r²SCAN run on Rb2PbTe3O12 (space group R-3m) finished: mh (∥ ab) = 8.7 m₀, m*h,∥c = 3.0 m₀
r2SCAN+rVV10 run on Ag₂Na₂Br₅ (space group Ima2) finished: Ag 4d partial density of states at the Fermi level per eV per Ag atom = 0.48, Br 4p partial density of states at the Fermi level per eV per Br atom = 0.44
r2SCAN+rVV10 run on NaAc2US6 (space group R3) finished: formation energy = -2.03 eV per atom
r2SCAN+rVV10 shifted to the HSE06 gap run on Mg₃Rb₂GeP₄ (space group C222) finished: static index of refraction (electronic only) = 2.53, electronic dielectric constant = 6.40, real part of the complex refractive index at 589 nm = 2.93, Δn(λ → ∞) = 0.137, Δn at 589 nm = 0.146, direct optical absorption onset E_onset at 1 μm⁻¹ = 2.09 eV